First-principles data

Calculations on the (100) surface plane of phi-In2Ag (outermost layer In, subsurface Ag) with r²SCAN yield a tensile surface stress averaged over directions of 0.1 N/m.
Calculations on the (010) surface plane of orthorhombic WB (outermost layer B, subsurface W) with r²SCAN yield a tensile surface stress averaged over directions of 4.8 N/m.
Calculations on the (001) surface of Mg4InSn5 (P4/mmm) (ending in half a plane of In over Sn) with r²SCAN yield a tensile surface stress averaged over directions of 1.2 N/m.
With r²SCAN, we obtain for the (10-10) surface plane of hexagonal TiBaO3 (outermost layer 2 O, subsurface Ba2Ti2O2) a tensile surface stress averaged over directions of -0.2 N/m.
With r²SCAN, we obtain for the (130) surface of YAlSi (Cmcm) (ending in Si over Y) a tensile surface stress averaged over directions of 1.6 N/m.
Calculations on the (101) surface plane of tetragonal Mn2LaSi2B (P4/mmm, tetragonal) (outermost layer a half-occupied layer of MnB, subsurface Si) with r²SCAN yield a tensile surface stress averaged over directions of 1.1 N/m.
Calculations on the (001) surface of Cu2InGaTe4 (I-42m) (ending in half a plane of Cu over 2 Te) with r2SCAN+rVV10 yield a tensile surface stress averaged over directions of 0.1 N/m.
Calculations on the (11-20) surface of HfRu3Ga2 (P-3m1) (ending in HfRu3Ga2 over HfRu3Ga2) with r²SCAN yield a tensile surface stress averaged over directions of 3.5 N/m.